Within hybrid DFT (HSE06), the (100) face of Nb2Mo (No. 139) (t_film = 8.0 Å) is found to have a work function of 3.6 eV. The (010) face of La6GeTe5 (No. 12) (t_film = 13.5 Å) was studied in DFT-PBEsol, where its work function equals 3.0 eV.